crystal & symmetry & case & functional & remark & result \\
\hline
amorphous Si-O-C network in which 9% of the atoms are C and none are H (model stoichiometry Si42C10O64) & - & reaction Si-C + H2O → Si-OH + H-C of one molecule with one Si-C bond, at one 2.05 Å bond picked for a low transition state, with the attacked Si bonded to 2 O and 2 C, and the leaving C to 4 Si at angles of 100°, 101° and 113° to the bond & PBE0-D3(BJ) on r2SCAN+rVV10 geometries & the glass is a bond-switching model & calculated gamma-point energy gap of the simulation cell before exposure to the molecule 6.71 eV; calculated zone-centre energy gap of the cell before the neighbouring molecule reacts 6.71 eV; calculated Γ-point band gap of the cell at the transition state 5.47 eV; calculated Eg(Γ) of the product cell 6.79 eV \\
a-InGaZnO4 obtained at a quenching rate of 270 K ps⁻¹ & - & O atom (bonded to 1 In and 3 Zn; 3.26 Å from the defect) at interstitial H (charge -1; as H on metal; nearest metals Zn at 1.7 Å, In at 1.8 Å, Ga at 3.0 Å, Zn at 3.0 Å and Ga at 3.5 Å) & r2SCAN meta-GGA & such values missed their lab check; a learned potential made the glass; usually not the lowest form at this charge & C_Q (e²qQ/h) of ¹⁷O 3.61 MHz; EFG tensor asymmetry 0.47 \\
an isolated pair of neutral P and Se atoms & - & lowest electronic state found, relative to the separate atoms & scalar-relativistic Hartree-Fock & not checked against measurements & interatomic potential at 1.1 Å 62.11 eV; interatomic potential at 1.2 Å 40.49 eV; interatomic potential at 1.3 Å 25.39 eV; interatomic potential at 1.4 Å 15.11 eV; interatomic potential at 1.5 Å 8.298 eV; interatomic potential at 1.6 Å 3.943 eV \\
bare NiAl(110) & - & Cl atom (bonded to B, and to Al of the surface; one of 2 alike) of intact adsorbed BCl3, coverage 1.08 per nm² & RPBE ΔSCF on r2SCAN+rVV10 geometries & not checked against measurements & Cl 2p3/2 XPS chemical shift referenced to Cl bonded to B in the free BCl3 molecule after addition of the adsorbate-free surface's work function -3.09 eV \\
aqueous conversion of [La(NH3)(H2O)7]³⁺ (square antiprismatic, singlet) to [La(NH3)(H2O)8]³⁺ (tricapped trigonal prismatic, singlet) & - & balanced by liquid water & ωB97M-V/SMD//B3LYP-D4 with no outer waters & not checked against measurements & standard free energy change ΔG° at 25 °C 3.4 kJ mol⁻¹ \\
Te-doped tetragonal HfO2 (P42/nmc) with 12.5% of the cation sites substituted & - & stress-free, one quasi-random Hf28Te4O64 cell & HSE06 hybrid DFT & not checked against measurements; the tetragonal cell is distorted, and is tetragonal only on average & tr(ε∞)/3 4.51 \\
Y,Ce-codoped polar orthorhombic (Pca2_1) HfO2 with Y on 12.5% and Ce on 6.25% of the cation sites and compensating vacancies on 3.12% of the O sites & - & stress-free, one quasi-random Hf26Y4Ce2O62 cell & HSE06 hybrid DFT & not checked against measurements; the polar phase is strongly distorted & polycrystalline bulk modulus in the Hill approximation 205 GPa; G_VRH 81 GPa \\
adsorbed Ru(cyclo-C(CH2)CHCHCHCH) on the (0001) facet of ruthenium & - & - & optB88-vdW//rev-vdW-DF2 & the same calculation in rev-vdW-DF2 missed its lab check & formation energy relative to Ru(s), CH4(g) and H2(g) 5.94 eV \\
solution-phase reaction Br2 + InCl2(PH2)(H2O) → PH2Br + InBrCl2(H2O) (solvent: water) & - & undissociated molecules at 1 mol/L in pure water, no explicit solvent & ωB97M-V/C-PCM//B3LYP-D4 & checked against only a few measurements & free energy of reaction ΔGr (T = 25 °C) -174.6 kJ mol⁻¹ \\
Σ61 (954)[-111] symmetric tilt grain boundary in fcc Ir & - & - & RPBE & not checked against measurements & separation energy 3.67 J/m² \\
Ag substituting for Al at the Σ5 (210)[001] symmetric tilt grain boundary in L12 Al3Sc & - & substituting on the most open Al site, one solute atom per 1.12 nm² & r2SCAN meta-GGA & not checked against measurements & solute segregation energy, referenced to a substitutional site in bulk Al3Sc (negative values favour segregation) -0.59 eV \\
vicinal 4H-SiC(0001) surface with bilayer steps and H termination & - & reaction SiH3(g) + H* → SiH4(g) (abstraction by a radical) at a surface C atom at a step's edge, 2.62 nm² cell & ωB97M-V//r2SCAN+rVV10 with a CCSD(T) cluster correction & not checked against measurements & ΔE_ads before reaction (negative if bound) -0.24 eV; E(separated products) − E(separated reactants) 0.51 eV; reaction energy from separated reactants to adsorbed products, before desorption 0.25 eV; energy of desorption of the gaseous product 0.26 eV \\
gas-phase reaction Mo(MeCp)(CO)2(NO) + SiH(NH2)3 → MoH(CO)2(NO) + Si(NH2)3(cyclo[C(CH3)CHCHCHCH]) & - & second reactant: a molecular model of a hydride on nitride; surface modeled: silicon nitride & PW6B95-D3(BJ)//ωB97X-D3(BJ) & not checked against measurements; the saddle lies below the separated products; another of the model's groups binds in the highest saddle, which may lie too low & ΔH‡(298 K) relative to separated reactants on the singlet surface 142.8 kJ mol⁻¹ \\
I atom loss from gaseous CClBr2I to form CClBr2 & - & - & r2SCAN-D4//ωB97X-D3(BJ) & not checked against measurements & bond dissociation energy D_0 1.43 eV \\
acac overlayer on the (111) face of copper & - & 0.9 nm² cell, acac: acetylacetonate & optB88-vdW//rev-vdW-DF2 & not checked against measurements & mean energy of formation per adspecies at a surface density of 1.1 nm⁻², relative to CH4(g), H2O(g) and H2(g) 4.75 eV; mean energy of formation per adspecies at a surface density of 2.2 nm⁻², relative to CH4(g), H2O(g) and H2(g) 4.64 eV; mean energy of formation per adspecies at a surface density of 3.3 nm⁻², relative to CH4(g), H2O(g) and H2(g) 4.69 eV; mean energy of formation per adspecies at a surface density of 4.4 nm⁻², relative to CH4(g), H2O(g) and H2(g) 4.94 eV; mean energy of formation per adspecies at a surface density of 5.5 nm⁻², relative to CH4(g), H2O(g) and H2(g) 5.48 eV \\
P21/c HfO2 doped with 25% Zr on cation sites, the dopants filling adjacent cation planes in turn perpendicular to the b axis of the polar phase & - & stress-free, Hf24Zr8O64 cell & DFT-LDA & not checked against measurements & relative energy with respect to the ferroelectric Pca2_1 phase -46.7 meV per formula unit \\
Pd & Fm-3m & interstitial Cl, most stable site, Cl next to 6 Pd, Cl taken from HCl with release of H2 & r2SCAN meta-GGA & not checked against measurements; run without spin, though r2SCAN would give the crystal moments & solution energy without ZPE correction 4.07 eV; ZPE-corrected solution energy 4.08 eV \\
bulk SnO2 (P42/mnm) in which H substitutes for 2.08 mol% of the O (dopant density 1.1×10²¹ cm⁻³) & - & periodic array of neutral dopants, at the undoped r2SCAN lattice, no spin-orbit coupling & LAK on r2SCAN geometries & the same calculation in HSE06 missed its lab check & optical effective mass along the c axis (undoped host, rigid bands, same electron concentration) 0.358 m_0; optical mass tensor component normal to c for undoped host bands rigidly filled to the same electron density 0.439 m_0 \\
the reaction Ti(NH2)F2* → Ti(NH)F2* + H* on N/Ti-terminated TiN(100) & - & - & optB88-vdW//rev-vdW-DF2 & this method puts whole depositions too far uphill & reaction energy with each species adsorbed separately 0.39 eV \\
VRh3 & Pm-3m & averaged over orientations, single crystal with fully diffuse surfaces & r2SCAN with spin–orbit coupling + a Boltzmann size-effect model & not checked against measurements; its bulk resistivity comes from a calculation that missed its lab check & ρ(295 K) of a square wire, w = h = 5 nm 29.0 μΩ·cm; ρ(295 K) of a square wire, w = h = 10 nm 19.7 μΩ·cm; ρ(295 K) of a square wire, w = h = 20 nm 15.0 μΩ·cm; ρ(295 K) of a square wire, w = h = 50 nm 12.2 μΩ·cm \\
wz-ZnO with a cation-site Cd concentration of 25% & - & (0001) film at +3% biaxial strain, one quasi-random Zn36Cd12O48 cell & r2SCAN+rVV10 & - & volume per cation 25.76 Å^3; c/a ratio 1.489; average internal parameter u 0.4032; σ∥ (mean in-plane stress, tensile positive) 4.7 GPa \\
CCHCHCHCCHO(a) → CCCHCHCCHO(a) + H(a) on the Mo(111) facet & - & - & r2SCAN+rVV10//rev-vdW-DF2 & the same calculation in rev-vdW-DF2 missed its lab check & transition-state energy relative to the adsorbed reactant 0.24 eV \\
single Mg-for-Al substitution in the terminating Al plane of Al3Ta(110) & - & - & RPBE on rescaled rev-vdW-DF2 geometries & the same calculation in rev-vdW-DF2 missed its lab check on pure metals & substitution energy E_sub (Mg on the Al site, elemental solid reference states) 0.31 eV; segregation energy ΔE_seg referenced to a like site 5.3 Å beneath the surface (negative values favour this site) -0.66 eV \\
cleavage of the SeH–SH bond in gas-phase SeH(SH) & - & - & ωB97M-V//ωB97X-D3(BJ) & not checked against measurements & bond dissociation energy D_0 2.32 eV \\